Computed values

Rb2NaTa3O9 in P-3m1; vdW-DF-C09 (remark: doubtful: it includes the strain energy of another functional's geometry); formation energy -3.0 eV/atom
Cs2ZrBr5Cl in I4mm; hybrid DFT (HSE06); formation energy -1.9 eV/atom
Nb$_2$TaIrO$_8$ in Imm2, No. 44; MS1; formation energy -2.2 eV/atom
In$_2$Al$_4$Sb$_3$As$_3$ in P3m1, No. 156; DFT (PBEsol); formation energy -0.2 eV/atom
Sr2ZrO2Te2 in I4/mmm; DFT (PBEsol); formation energy -2.3 eV/atom
Sc4ZrO in C2/c; DFT-LDA (remark: doubtful: it includes the strain energy of another functional's geometry); formation energy -1.1 eV/atom
NbCoNiCu in Pmmm, No. 47; DFT (r2SCAN); formation energy 0.1 eV/atom
FeMnPt$_4$Ni$_4$ in P4mm, No. 99; PET-OMat-S (machine-learned potential) (remark: not the ground state); formation energy -0.2 eV/atom